compound, space group, theory, result
TiMo, Imma, GGA-PBEsol, intrinsic resistivity at 300 K 26.3 μΩ-cm
TaNbPd2, P4/mmm, PBEsol+DMFT, largest paramagnetic-state d-shell local moment at long times 0.149 μ_B; highest instantaneous on-site magnetic moment of the d electrons 1.754 μ_B; quasiparticle mass enhancement 1/Z 1.079